Simulation summary

| compound | system | theory | remark | energy relative to N on the surface [eV] |
|---|---|---|---|---|
| subsurface N_i in ZrSi<sub>2</sub>(021) (Si termination) | axes c < a < b, the most weakly bound atom of an adsorbed layer of 9.8 N atoms/nm² (6 per cell), with the others left on the surface, most stable site up to 2.58 Å deep | r²SCAN+rVV10 on rescaled rev-vdW-DF2 geometries | the same calculation in rev-vdW-DF2 missed its lab check on pure metals; the layer reconstructs the surface, and other reconstructions may be lower; metastable, as a structure with one of the layer's atoms under the surface lies lower | 0.19 |